Calculated properties

With LAK, we obtain for BeCuAgSnTe4 (space group No. 82) a mean density of states in a window of roughly ±0.4 eV centred on EF of 0.142 states/eV per atom. Calculations on Zr2VSi2 (space group P4/mbm) with MS-PBEl yield a mean density of states in a window of roughly ±0.2 eV centred on EF of 0.535 states/eV per atom. Calculations on CoNiCuIn (space group Pmmm) with vdW-DF2 (remark: doubtful: the cell and its end members may not have kept one structure) yield an enthalpy of mixing ΔH_mix from the P4/mmm end members Ni2CuIn and Co2CuIn of 16.87 meV per atom. Calculations on HfOsP (space group P-62m) (on the lattice of TiOsP) with DFT-PBEsol yield an ab-plane electron-phonon resistivity at 300 K of 251.0 uOhm cm, a ρph(300 K) along c of 51.63 uOhm cm, an electron-phonon coupling constant λ of 1.273 and a conduction-electron mean free path at 300 K of 1.610 nm.